* [Sn(H2PO4)(OH)3(H2O)2] dissolved in water, octahedral, singlet, ligand bound by 1 phosphoryl O, protonated at phosphoryl O ×2; ligand, in any protonation state: phosphate: B3LYP-D4/C-PCM with 12 explicit outer waters mean bond length from Sn to the ligand's phosphoryl O 2.105 Å, mean bond length from Sn to hydroxide 2.049 Å, mean bond length from Sn to water 2.153 Å, number of hydrogen bonds donated to the outer waters 7, number of hydrogen bonds accepted from the outer waters 7